DFT results

Calculations on gaseous GaMe(nPr)⁻ (singlet, anion of: methyl(propyl)gallium) with ωB97X-D3(BJ) yield a Ga(center)–C(ligand) distance of 2.093 Å and a C–Ga–C angle of 95 deg.
Calculations on gaseous GaMe(dmae)⁺ (singlet, cation of: (2-dimethylaminoethoxo)(methyl)gallium) with ωB97X-D3(BJ) yield a Ga(center)–C(ligand) distance of 1.917 Å, a distance between Ga and O of 1.763 Å, a distance between Ga and N of 2.023 Å, a C–Ga–N interatomic angle of 125 deg, a C–Ga–O interatomic angle of 144 deg and a N–Ga–O interatomic angle of 91 deg.
With ωB97X-D3(BJ), we obtain for the ligand redistribution Ga(CH3)3(g) + Al(CH3)2Cl(g) → Ga(CH3)2Cl(g) + Al(CH3)3(g) a length of the reacting Ga–C bond in the first reactant of 1.97 Å, a Mayer bond order in reactant 1 of the Ga–C bond involved in the reaction of 1.03, a Ga Hirshfeld charge (first reactant) of 0.52 e, a R_Al–Cl (reacting bond in reactant 2) of 2.11 Å, a Mayer bond index for the Al-Cl bond that reacts in the second reactant of 1.14 and a Hirshfeld charge of the aluminum atom in the second reactant of 0.58 e.
With PBE0-D3(BJ), we obtain for gaseous GaMe2(O2CH) a Ga-C bond distance, center to ligand of 1.941 Å, a Ga-O bond distance, center to ligand of 2.053 Å, an intrinsic atomic orbital partial charge on the central gallium of 1.04 e and an atoms-in-molecules (AIM) charge of the central Ga atom of 1.50 e.
With ωB97X-D3(BJ), we obtain for gaseous GaMe2(nBu) (name: butyldimethylgallium) a Ga(center)–C(ligand) distance of 1.979 Å, a smallest angle subtended at gallium by two bonded carbon atoms of 119 deg and a largest ∠C–Ga–C of 122 deg.
Calculations on gaseous GaMe2(NiPr2) with PBE0-D3(BJ) yield a Ga-C bond distance, center to ligand of 1.961 Å, a Ga-N bond distance, center to ligand of 1.829 Å, an intrinsic atomic orbital partial charge on the central gallium of 0.86 e and an atoms-in-molecules (AIM) charge of the central Ga atom of 1.40 e.
With ωB97X-D3(BJ), we obtain for gaseous GaMe(AsH3)⁺ (doublet, cation of: (arsine)(methyl)gallium) a distance between Ga and C of 1.975 Å, a distance between Ga and As of 2.617 Å and an As–Ga–C interatomic angle of 111 deg.
Calculations on gaseous GaMe3(NHMe2) with PBE0-D3(BJ) yield a Ga-C bond distance, center to ligand of 1.987 Å, a Ga-N bond distance, center to ligand of 2.177 Å, an intrinsic atomic orbital partial charge on the central gallium of 0.82 e and an atoms-in-molecules (AIM) charge of the central Ga atom of 1.37 e.
With ωB97X-D3(BJ), we obtain for an intermediate in the gas-phase ligand metathesis Ga(C2H5)3 + AlCl3 → Ga(C2H5)2Cl + Al(C2H5)Cl2 (2S+1 = 1, both reactant-side and product-side bonds present) a Ga–C distance (bond broken in the reaction) of 2.33 Å, a bond order (Mayer) of the Ga–C bond broken on going from reactants to products of 0.39, an Al–Cl distance (bond broken in the reaction) of 2.24 Å, a bond order (Mayer) of the Al–Cl bond broken on going from reactants to products of 0.75, a r_Ga–Cl (bond formed during the reaction) of 2.39 Å and a MBO of the Ga–Cl bond that forms in the reaction of 0.48.
With ωB97X-D3(BJ), we obtain for the protonolysis reaction Ga(CH3)3(g) + HCl(g) → Ga(CH3)2Cl(g) + CH4(g) a length of the reacting Ga–C bond in the first reactant of 1.97 Å, a Mayer bond order in reactant 1 of the Ga–C bond involved in the reaction of 1.03, a Ga Hirshfeld charge (first reactant) of 0.52 e, a R_H–Cl (reacting bond in reactant 2) of 1.28 Å and a Mayer bond index for the H-Cl bond that reacts in the second reactant of 0.99.
With ωB97X-D3(BJ), we obtain for gaseous Ga(CH2SiMe3)Cl2 (name: dichloro(trimethylsilylmethyl)gallium) a Ga(center)–C(ligand) distance of 1.926 Å, a Ga(center)–Cl(ligand) distance of 2.136 Å, a smallest carbon–gallium–chlorine angle of 123 deg, a largest angle subtended at Ga by C and Cl of 124 deg and a Cl–Ga–Cl angle of 113 deg.
With PBE0-D3(BJ), we obtain for gaseous GaEt3(NMe3) a Ga-C bond distance, center to ligand of 1.995 Å, a Ga-N bond distance, center to ligand of 2.207 Å, an intrinsic atomic orbital partial charge on the central gallium of 0.74 e and an atoms-in-molecules (AIM) charge of the central Ga atom of 1.34 e.
Calculations on gaseous GaMe2(SiMe3) with PBE0-D3(BJ) yield a Ga-C bond distance, center to ligand of 1.972 Å, a Ga-Si bond distance, center to ligand of 2.415 Å, an intrinsic atomic orbital partial charge on the central gallium of 0.64 e and an atoms-in-molecules (AIM) charge of the central Ga atom of 0.95 e.
With PBE0-D3(BJ), we obtain for gaseous GaEt3(SMe2) a Ga-C bond distance, center to ligand of 1.990 Å, a Ga-S bond distance, center to ligand of 2.595 Å, an intrinsic atomic orbital partial charge on the central gallium of 0.69 e and an atoms-in-molecules (AIM) charge of the central Ga atom of 1.28 e.
With ωB97X-D3(BJ), we obtain for gaseous GaMeBr2⁻ (doublet, anion of: dibromo(methyl)gallium) a distance between Ga and C of 2.012 Å, a Ga(center)–Br(ligand) distance of 2.441 Å, a Br–Ga–Br angle of 106 deg, a smallest bromine–gallium–carbon angle of 106 deg and a largest angle subtended at Ga by Br and C of 107 deg.
Calculations on the gas-phase insertion Ga(CH3)3 + SiF2 → Ga(SiF2CH3)(CH3)2 with ωB97X-D3(BJ) yield a length of the reacting Ga–C bond in the first reactant of 1.97 Å, a Mayer bond order in reactant 1 of the Ga–C bond involved in the reaction of 1.03 and a Ga Hirshfeld charge (first reactant) of 0.52 e.